dehydrated a-SiO2 (strained, exposed Si sites, 1.4 free OH nm⁻²), surface O atom (bonded to Si, and to C of the adsorbate; 1.8 Å below the adsorbate-free surface's top heavy atom) beside reacted CO (inserted into a surface Si-O bond), at a coverage of 0.69/nm²; HSE06 ΔSCF on r²SCAN+rVV10 geometries (remark: its lab check passed, but had no case like this; one small patch, and a learned potential made the glass; the surface is metastable, as it has a lower form; other products may be lower); O 1s XPS binding energy referred to the vacuum level of the surface before adsorption and calibrated to a single measured peak 538.41 eV; O 1s core-level shift with respect to the substrate line 0.25 eV